Computed values

Crystal, Space group, System, Theory, Remark, Result
interface between SiO₂ and Si(001) in model 3, -, "Si dangling bond (backed by three Si, a centre of the Pb family) near the interface, 0.9 Å into the Si from interface 1, total charge 0, reaction: Si-H + H2O → Si-OH + H2", HISS + transition-state theory with a kT/h prefactor, one path at one site in one model; not checked against measurements, log10 of the ZPE-corrected reverse rate constant in s⁻¹ at 125 °C -11.4; log10 of the ZPE-corrected reverse rate constant in s⁻¹ at 400 °C -1.2
molybdenite (MoS₂), No. 194, "Nb_Mo-F_S associate, 2H polytype, experimental lattice constants, charge state 0", r2SCAN, -, net Bader charge of one molybdenum atom located 4.1 Å from the centre of the defect 1.24 e; average Bader charge of 2 S atoms 4.1 Å from the defect center -0.63 e; net Bader charge of one sulfur atom located 4.5 Å from the centre of the defect -0.61 e
Ti_5 on single-layer MoSe₂, -, "lowest-energy isomer identified, without surface reaction", rev-vdW-DF2, the same calculation in r2SCAN+rVV10 missed its lab check; rests on an intact structure that is metastable against reacting with the surface, "Eb/n relative to isolated adatoms (positive = attractive) 1.39 eV; energy required to detach a single atom from the cluster onto the bare surface as an isolated adatom 1.61 eV; energy per metal atom referenced to the bulk phase of the metal 1.81 eV; E_bind per atom, free-atom reference (positive = stable) 3.58 eV; energy cost of dividing into two surface-bound clusters with 3 and 2 atoms 1.64 eV"
gas-phase oxidative addition Rh(EtCp) + HF → RhH(EtCp)F, -, -, ωB97M-V//ωB97X-D3(BJ), this method missed its lab check on activation energies, 298 K activation enthalpy for the singlet channel measured from the separated-reactant asymptote 18.5 kJ mol⁻¹